Computed values

trigonal mercury telluride (P3_221), +2.25% biaxial strain in the (0001) plane by PBEsol → cell parameter a 4.613 angstrom, lattice constant c 9.955 angstrom
hexagonal Ti2 Zr1 (P6/mmm), yttrium substituting for zirconium (Y_{Zr}), 16.7% Y doping by PBEsol → cell parameter a 4.668 angstrom, lattice constant c 3.004 angstrom, mean dopant–neighbour distance over the 14 closest atoms 3.107 angstrom, relative change in volume per atom 1.664 %